Simulation summary

Zn2GaO2N (space group Cmc2_1, No. 36)
functional: a fit to the RPA's screening (on r2SCAN's bands)
inverse range of the dielectric screening: 1.40 Å⁻¹

BiTaO4 (space group Pnna)
functional: a fit to the RPA's screening (on r2SCAN's bands)
inverse range of the dielectric screening: 1.35 Å⁻¹

barium tantalum oxide (BaTa6O16) (space group Amm2, No. 38)
functional: a fit to the RPA's screening (on r2SCAN's bands)
inverse range of the dielectric screening: 1.35 Å⁻¹

wurtzite-stannite Cu2MgSiSe4
functional: a fit to the RPA's screening (on r2SCAN's bands)
inverse range of the dielectric screening: 1.22 Å⁻¹

orthorhombic calcium stannate
functional: a fit to the RPA's screening (on r2SCAN's bands)
inverse range of the dielectric screening: 1.44 Å⁻¹

titanium tin oxide (TiSn5O12) (space group Cmmm, No. 65)
functional: a fit to the RPA's screening (on r2SCAN's bands)
inverse range of the dielectric screening: 1.42 Å⁻¹

HfOS (space group P213)
functional: a fit to the RPA's screening (on r2SCAN's bands)
inverse range of the dielectric screening: 1.41 Å⁻¹

LaWN3 (space group R3c)
functional: a fit to the RPA's screening (on r2SCAN's bands)
inverse range of the dielectric screening: 1.46 Å⁻¹